{"formula": "Hf(OiPr)4 adsorbed on Si(100)-(2×1), with one H on each dimer atom", "case": "coverage 0.42 per nm², intact", "xc": "HSE06-D3//r2SCAN+rVV10", "remark": "not checked against measurements; counts from the monomer, though the vapour can be largely dimers", "E_ad (negative values indicate attraction to the surface) [eV]": -0.94}
{"formula": "EtCpH/Ru(0001)", "case": "EtCpH: 1-ethylcyclopentadiene", "xc": "RPBE//rev-vdW-DF2", "remark": "the same calculation in rev-vdW-DF2 missed its lab check", "adsorption energy, with more negative values meaning stronger binding [eV]": -0.53, "formation energy relative to CH₄(g) and H₂(g) [eV]": 7.42}
{"formula": "Mo(NtBu)2(NMe2)2 adsorbed on β-Si3N4(0001) with 6.0 F and 6.0 NH per nm²", "case": "coverage 0.67 per nm², intact", "xc": "HSE06-D3//r2SCAN+rVV10", "remark": "not checked against measurements", "E_ad (negative values indicate attraction to the surface) [eV]": -0.81}
{"formula": "(2,4-dimethylpentadienyl)(ethylcyclopentadienyl)ruthenium adsorbed on amorphous HfO2 with 6.7 OH per nm²", "case": "adsorbed as the whole molecule, 0.84 per square nanometre", "xc": "ωB97M-V//r2SCAN+rVV10", "remark": "not checked against measurements; one small patch, and a learned potential made the glass", "E_ad (negative values indicate attraction to the surface) [eV]": -1.55}
{"formula": "RuCp2 adsorbed on α-cristobalite SiO2(101) with 4.9 single silanols per nm²", "case": "adsorbed as the whole molecule, 0.61 per square nanometre", "xc": "rev-vdW-DF2//r2SCAN+rVV10", "remark": "the same calculation in r2SCAN+rVV10 missed its lab check", "E_ad (negative values indicate attraction to the surface) [eV]": -0.69}
{"formula": "3-hexyne adsorbed on amorphous Al2O3 with 7.2 OH per nm²", "case": "coverage 0.45 per nm², intact", "xc": "rev-vdW-DF2//r2SCAN+rVV10", "remark": "not checked against measurements; one small patch, and a learned potential made the glass; the surface is metastable, as it has a lower form; a bond of the surface opens", "E_ad (negative values indicate attraction to the surface) [eV]": -0.78}
{"formula": "C2H6 adsorbed on Mo(321)", "xc": "r2SCAN+rVV10//rev-vdW-DF2", "remark": "the same calculation in rev-vdW-DF2 missed its lab check", "adsorption energy, with more negative values meaning stronger binding [eV]": -0.51, "formation energy relative to CH₄(g) and H₂(g) [eV]": 0.30}
{"formula": "SiH₂Cl₂/m-ZrO₂(1̄11) adsorption system, fluorinated surface with 18.0 fluorine atoms/nm²", "case": "adsorbed as the whole molecule, 0.75 per square nanometre", "xc": "HSE06-D3//r2SCAN+rVV10", "remark": "not checked against measurements; the surface is metastable, as it has a lower form", "E_ad (negative values indicate attraction to the surface) [eV]": -0.55}
{"formula": "AlH₂(hexafluoroacetylacetonato) on the (111) surface of copper", "case": "hfac: hexafluoroacetylacetonate", "xc": "r2SCAN+rVV10//rev-vdW-DF2", "remark": "the same calculation in rev-vdW-DF2 missed its lab check; a bond is so stretched that an adsorbate may be little more than its pieces", "adsorption energy, with more negative values meaning stronger binding [eV]": -1.90, "E_form (ref. Al(s), H₂O(g), CH₄(g), HF(g), H₂(g)) [eV]": 7.68}
{"formula": "EtOH adsorbed on bare bixbyite Y2O3(111)", "case": "coverage 0.52 per nm², intact", "xc": "RPBE-D3//r2SCAN+rVV10", "remark": "at best metastable, as a reacted form is lower in r2SCAN+rVV10", "E_ad (negative values indicate attraction to the surface) [eV]": -1.10}